DFT results

| formula | symmetry | system | method | remark | result |
|---|---|---|---|---|---|
| monoclinic HfO2 | - | Tc on Hf's site, net spin 2 μB at charge +1 and 3 μB at charge 0 | HISS | the host also self-traps holes; from an extrapolated curve; such barriers missed their lab check, and real ones can be far lower | classical capture barrier from the configuration-coordinate curves (hole capture at charge 0) 0.13 eV |
| β-Si3N4 | P63/m | Sb on Si's site, net spin 1 μB at charge 0 and 0 μB at charge -1, in a metastable form at charge 0 | DD-r2SCAN | it has rearranged away from the named sites; one charge is never the lowest (negative U); from an extrapolated curve; such barriers missed their lab check, and real ones can be far lower | classical capture barrier from the configuration-coordinate curves (hole capture at charge -1) 0.63 eV |